Computed values

[rev-vdW-DF2] AlH(N(CH3)3) adsorption on Al/Sc-terminated Al3Sc(111): adsorbate net charge from Bader charge analysis = -0.35 e, ΔΦ (after minus before adsorption) at one adsorbate per 1.16 nm² = -1.75 eV, top harmonic vibrational frequency of the adsorbed species = 3043 1/cm